Calculated properties

## gaseous NF2Br, name: bromodifluoroamine
G0W0@ωB97X-D3(BJ)//ωB97X-D3(BJ) results
binding energy of occupied level 1 counted down from the HOMO, degenerate levels counted once: 11.6 eV
binding energy of occupied level 2 counted down from the HOMO, degenerate levels counted once: 12.0 eV
binding energy of occupied level 3 counted down from the HOMO, degenerate levels counted once: 12.5 eV
binding energy of occupied level 4 counted down from the HOMO, degenerate levels counted once: 15.8 eV
binding energy of occupied level 5 counted down from the HOMO, degenerate levels counted once: 15.8 eV
binding energy of occupied level 6 counted down from the HOMO, degenerate levels counted once: 16.5 eV